Calculated properties

HfVFe in Imma
functional: r2SCAN meta-GGA
density of states at the Fermi energy including spin-orbit interaction: 0.62 per eV per atom
cohesive energy including spin-orbit coupling: 5.25 eV/atom

Al1 Au4 Ga2 Y1 in R-3m, No. 166
functional: r2SCAN meta-GGA
density of states at the Fermi energy including spin-orbit interaction: 0.33 per eV per atom

Hf1 Si1 Ta2 in Cmcm, No. 63
functional: r2SCAN meta-GGA
density of states at the Fermi energy including spin-orbit interaction: 0.57 per eV per atom
cohesive energy including spin-orbit coupling: 6.94 eV/atom

Pb1 Se4 Yb2 in Pnma, No. 62
functional: r2SCAN+rVV10
density of states at the Fermi energy including spin-orbit interaction: 0.84 per eV per atom

Bi2 Ga1 Hf3 Zr3 in P-62m, No. 189
functional: r2SCAN meta-GGA
density of states at the Fermi energy including spin-orbit interaction: 0.30 per eV per atom

Bi1 Ca1 Sn1 in Cmcm, No. 63
functional: r2SCAN+rVV10
density of states at the Fermi energy including spin-orbit interaction: 0.54 per eV per atom

Al1 La1 Mg1 Pt2 in I-4m2, No. 119
functional: r2SCAN meta-GGA
density of states at the Fermi energy including spin-orbit interaction: 0.52 per eV per atom
cohesive energy including spin-orbit coupling: 4.94 eV/atom

Bi2 Ca1 Pd1 in Cmcm, No. 63
functional: r2SCAN+rVV10
density of states at the Fermi energy including spin-orbit interaction: 0.42 per eV per atom

Au2InSn3 in Ibam
functional: r2SCAN meta-GGA
density of states at the Fermi energy including spin-orbit interaction: 0.41 per eV per atom

Np1 Os2 Si2 in I4/mmm, No. 139
functional: r2SCAN meta-GGA
density of states at the Fermi energy including spin-orbit interaction: 0.52 per eV per atom

Ag4 Se2 Te3 in C2/m, No. 12
functional: r2SCAN+rVV10
density of states at the Fermi energy including spin-orbit interaction: 0.26 per eV per atom

P2 Sb1 in C2/m, No. 12
functional: r2SCAN+rVV10
density of states at the Fermi energy including spin-orbit interaction: 0.11 per eV per atom

Ge1 Sb3 Zr5 in P63/mcm, No. 193
functional: r2SCAN meta-GGA
density of states at the Fermi energy including spin-orbit interaction: 0.50 per eV per atom

cubic triuranium silicide
functional: r2SCAN meta-GGA
density of states at the Fermi energy including spin-orbit interaction: 1.93 per eV per atom

Ca2Au4ZnGe3 in P-4m2
functional: r2SCAN meta-GGA
density of states at the Fermi energy including spin-orbit interaction: 0.39 per eV per atom

Sr2PdPt3 in R-3m
functional: r2SCAN meta-GGA
density of states at the Fermi energy including spin-orbit interaction: 0.64 per eV per atom

Mn3Au5 in C2/m
functional: r2SCAN meta-GGA
density of states at the Fermi energy including spin-orbit interaction: 0.33 per eV per atom

Ca1 Ir1 Si1 in P4/nmm, No. 129
functional: r2SCAN meta-GGA
density of states at the Fermi energy including spin-orbit interaction: 0.49 per eV per atom
cohesive energy including spin-orbit coupling: 5.23 eV/atom

Ag1 Au1 Sn2 in P21/m, No. 11
functional: r2SCAN meta-GGA
density of states at the Fermi energy including spin-orbit interaction: 0.39 per eV per atom

Hf2 Sn1 Zr1 in P4/mmm, No. 123
functional: r2SCAN meta-GGA
density of states at the Fermi energy including spin-orbit interaction: 0.77 per eV per atom

LaAu6In2 in Immm
functional: r2SCAN meta-GGA
density of states at the Fermi energy including spin-orbit interaction: 0.34 per eV per atom

Ca2Ir3PtSn4 in P-4m2
functional: r2SCAN meta-GGA
density of states at the Fermi energy including spin-orbit interaction: 0.54 per eV per atom

Ni6 Pt5 in P1, No. 1
functional: r2SCAN meta-GGA
density of states at the Fermi energy including spin-orbit interaction: 0.81 per eV per atom
cohesive energy including spin-orbit coupling: 4.91 eV/atom

Au1 C2 Nb4 Si1 in P-6m2, No. 187
functional: r2SCAN meta-GGA
density of states at the Fermi energy including spin-orbit interaction: 0.46 per eV per atom

Mo1 Nb6 Pt1 in Pm-3, No. 200
functional: r2SCAN meta-GGA
density of states at the Fermi energy including spin-orbit interaction: 0.99 per eV per atom

TiTaNbRh in F-43m
functional: r2SCAN meta-GGA
density of states at the Fermi energy including spin-orbit interaction: 0.98 per eV per atom
cohesive energy including spin-orbit coupling: 6.30 eV/atom

CaRuSb in P4/nmm
functional: r2SCAN meta-GGA
density of states at the Fermi energy including spin-orbit interaction: 0.64 per eV per atom

Ir1 S4 Ti1 in P2/m, No. 10
functional: r2SCAN+rVV10
density of states at the Fermi energy including spin-orbit interaction: 0.61 per eV per atom
cohesive energy including spin-orbit coupling: 4.90 eV/atom

LaMg11Pt in C2/m
functional: r2SCAN meta-GGA
density of states at the Fermi energy including spin-orbit interaction: 0.49 per eV per atom
cohesive energy including spin-orbit coupling: 2.37 eV/atom

Ir3 Ni1 Sc4 in I4/mmm, No. 139
functional: r2SCAN meta-GGA
density of states at the Fermi energy including spin-orbit interaction: 0.42 per eV per atom
cohesive energy including spin-orbit coupling: 5.93 eV/atom

B6 Ta3 Ti2 in Cmmm, No. 65
functional: r2SCAN meta-GGA
density of states at the Fermi energy including spin-orbit interaction: 0.19 per eV per atom
cohesive energy including spin-orbit coupling: 7.21 eV/atom

Nb1 Sn1 Ti2 in Ama2, No. 40
functional: r2SCAN meta-GGA
density of states at the Fermi energy including spin-orbit interaction: 1.09 per eV per atom